Computed values

r²SCAN+rVV10 run on bare Ru(10-10), MoCl5 adsorbed, 0.92 nm² cell (remark: r2SCAN+rVV10's magnetism here may be an artefact) finished: nearest-neighbour distance from the molecule's Mo to surface Ru = 2.68 Å, nearest-neighbour distance from the molecule's Cl to surface Ru = 2.34 Å, maximum adsorption-induced Mo–Cl bond stretching in the molecule = 14 %, Bader net charge of the adsorbate = -1.06 e